compound; case; method; density of states N(E) averaged over approximately EF ± 0.2 eV [states/eV per atom]
Au₂Cu₃Al₂; (001)-oriented film, around 13 Å in thickness, indices relative to the ordered structure's axes, outermost Al exchanged for In; LDA; 0.322